Q: What does r2SCAN+rVV10 give for Bi-doped monoclinic HfO2 (P21/c) with Bi on 6.25% of cation sites and charge-compensating vacancies on 1.56% of O sites (fully relaxed Hf30Bi2O63 supercell, one special quasi-random structure)?
A: The average dynamical charge of Bi, Born (transverse) is 4.52 e, the average dynamical charge of Hf, Born (transverse) is 5.15 e and the average dynamical charge of O, Born (transverse) is -2.59 e.